Simulation summary

formula & symmetry & functional & result \\
\hline
ScSbSe$_{3}$ & Pnma, orthorhombic & G0W0 from r2SCAN & G0W0 onset of fast impact ionisation for electrons 4.6 eV; calculated G₀W₀ bandgap E$_{g}$ entering the impact ionisation rates 1.72 eV; G0W0 onset of fast hole-initiated impact ionisation 4.1 eV; hot-electron lifetime 15 eV above the conduction band edge (G0W0) 0.46 fs \\
MnB$_{4}$ & Pnnm, orthorhombic & r2SCAN meta-GGA & G 263 GPa; Young's modulus E 601 GPa \\
Zr$_{4}$N & P2/m, monoclinic & r2SCAN meta-GGA & G 61 GPa; Young's modulus E 156 GPa \\
Pt3Si2 & I4/mmm & r2SCAN meta-GGA & mean atomic volume 14.4 Å³ per atom \\